tetragonal MoSi2(110)/β-Si3N4(0001) coincidence interface with Cu substituting for Mo, substituting on the most compressed Mo site, one solute atom per 0.53 nm², matched at 3:1 surface cells, rotated by 29.9°, Si3N4 strained by 3.1% and 2.8% by r2SCAN (remark: not checked against measurements; an idealized interface, with no sites tried inside the Si3N4) -> segregation energy from a substitutional site in bulk MoSi2 (negative if bound) -3.29 eV